Calculated properties

We ran HSE06 on r2SCAN geometries on a Ga atom (neighbours O at 1.86, 1.88, 1.88 and 1.90 Å; nearest metal Ga at 2.89 Å; 4.12 Å from the defect) at an O vacancy holding one H (charge 0; as H on metal; the missing O was bonded to 2 Ga; nearest metals Ga at 1.2 Å, Ga at 2.2 Å, Ga at 3.2 Å, Ga at 3.5 Å and Ga at 3.5 Å) in amorphous Ga2O3 (remark: not checked against measurements; a learned potential made the glass; this method's Ga and In couplings were 30 to 70% too small in two measured radicals; the isotropic part lacks core polarization; this form is never the stable one in HSE06) and found that its A_iso(⁶⁹Ga) is 86.0 MHz, its smallest-magnitude principal component of the ⁶⁹Ga HFC tensor is 83.0 MHz, its principal value of A(⁶⁹Ga) with the second-largest magnitude is 83.0 MHz and its gallium-69 principal hyperfine parameter A of largest magnitude is 91.0 MHz. When a Ga atom (neighbours O at 1.86, 1.88 and 1.88 Å; H at 1.57 Å; nearest metal Zn at 2.96 Å; 1.57 Å from the defect) at an O vacancy holding one H (charge 0; as H on metal; the missing O was bonded to 2 Ga and 2 Zn; nearest metals Ga at 1.7 Å, Zn at 2.5 Å, Ga at 2.9 Å, In at 3.3 Å and Zn at 3.5 Å) in underdense amorphous InGaZnO4 of density 5.24 g/cm³ is calculated with r2SCAN (remark: not checked against measurements; a learned potential made the glass; this method's Ga and In couplings were 30 to 70% too small in two measured radicals; the isotropic part lacks core polarization; this form is never the stable one in HSE06), the A_iso(⁶⁹Ga) is 57.4 MHz, the smallest-magnitude principal component of the ⁶⁹Ga HFC tensor is 54.1 MHz, the principal value of A(⁶⁹Ga) with the second-largest magnitude is 54.3 MHz and the gallium-69 principal hyperfine parameter A of largest magnitude is 63.7 MHz. We ran HSE06 on r2SCAN geometries on a Ga atom (neighbours O at 1.80, 1.84, 1.89 and 1.91 Å; nearest metal Ga at 2.88 Å; 3.98 Å from the defect) at interstitial H (charge 0; as H on metal; nearest metals Zn at 1.9 Å, Ga at 1.9 Å, Ga at 2.2 Å, Ga at 2.9 Å and Zn at 2.9 Å) in amorphous gallium zinc oxide with an atomic Ga:Zn ratio of 5:1 (remark: a learned potential made the glass; this method's Ga and In couplings were 30 to 70% too small in two measured radicals; the isotropic part lacks core polarization; this form is never the stable one in HSE06) and found that its A_iso(⁶⁹Ga) is 33.1 MHz, its smallest-magnitude principal component of the ⁶⁹Ga HFC tensor is 28.1 MHz, its principal value of A(⁶⁹Ga) with the second-largest magnitude is 28.5 MHz and its gallium-69 principal hyperfine parameter A of largest magnitude is 42.6 MHz.